- O vacancy with added N near the interface of SiO₂ on the (001) surface of Si (model 2), depth in Si = 0.8 Å, relative to interface 1: HISS (remark: one site in one model; one charge is only metastable; includes a wider rearrangement of the stack; its depth differs with its charge; the same calculation in HSE06 missed its lab check) energy of the 0/-1 charge transition level above the valence-band maximum of silicon 1.51 eV